First-principles data

compound, symmetry, functional, DOS within ~0.4 eV of EF [states/eV per atom], GH [GPa], isotropic Young's modulus in the Voigt–Reuss–Hill (VRH) scheme [GPa], ν_VRH, isotropic aggregate VP [km s⁻¹], S-wave velocity of the polycrystalline material [km s⁻¹]
Sn2SSe2Te, Imm2, r²SCAN, 0.147, 20.24, 51.03, 0.261, 3.384, 1.926